crystal  case  method  remark  Al Bader charge (ground state) [e]  Bader atomic charge q(Al) in the core-hole final state, hole charge counted [e]
hydroxylated α-Al₂O₃(0001) surface with 15.3 bridging OH groups per nm²  surface Al atom (bonded to 5 O; 1.3 Å below the adsorbate-free surface's top heavy atom) beside the adsorbed product of the step OH* + MeSO3H → O3SMe* + H2O, coverage 0.73 × 10¹⁴ cm⁻²  r2SCAN on r2SCAN+rVV10 geometries  the product may have lower forms  2.51  2.97